Computed values

With r²SCAN, we obtain for Na3NpZr2S6 [C2/m] a volume of 21.1 Å³/atom. Calculations on HfPN3 [C2/c] with r²SCAN yield a volume of 10.8 Å³/atom. With r²SCAN, we obtain for CoMnS4 [P21/c] a volume of 14.3 Å³/atom. With r2SCAN+rVV10, we obtain for BiSbTe3 [P2_1/m] a volume of 35.5 Å³/atom. Calculations on CaNi2O4 [I4_1/amd] with r2SCAN+U yield a volume of 11.3 Å³/atom. With r²SCAN, we obtain for Ce2Al3Ge4 [Cmce] a volume of 20.2 Å³/atom. With r²SCAN, we obtain for YCoRhSi2 [I-4m2] a volume of 15.4 Å³/atom. With r2SCAN+U, we obtain for NaHgNpBr6 [P312] a volume of 32.0 Å³/atom.